Computed values

trigonal K2CrO2 [No. 164] was studied in r²SCAN, where its formation energy equals -1.24 eV per atom.

orthorhombic Y2S2Se [No. 71] was studied in EV93, where its mean electronic relative permittivity equals 5.757 and its long-wavelength refractive index (mean over directions) equals 2.399.